## O vacancy with added N near the interface of orthorhombic Hf0.5Zr0.5O2(100) on amorphous SiO2, 0.3 Å into the orthorhombic Hf0.5Zr0.5O2 from interface 1
HSE06 hybrid DFT results
remark: one site in one model; includes a wider rearrangement of the stack; this method missed its lab check
(+3/0) charge transition level above the VBM of orthorhombic Hf0.5Zr0.5O2: 2.19 eV
(+3/-1) charge transition level above the VBM of orthorhombic Hf0.5Zr0.5O2: 2.18 eV